DFT results

[GGA-PBEsol] m-hafnium oxide, As on the O site, 3-fold O site, q = +5, relaxed to an off-site As_i–V_O-like geometry: distance from As to O (the nearest O among the neighbors of As and of its starting site) = 1.80 Å, stretching force constant between As and O (the nearest O among the neighbors of As and of its starting site) = 15.4 eV/Å², distance from As to O (the 2nd nearest O among the neighbors of As and of its starting site) = 1.88 Å, stretching force constant between As and O (the 2nd nearest O among the neighbors of As and of its starting site) = 9.3 eV/Å², distance from As to O (the 3rd nearest O among the neighbors of As and of its starting site) = 1.90 Å, stretching force constant between As and O (the 3rd nearest O among the neighbors of As and of its starting site) = 7.4 eV/Å²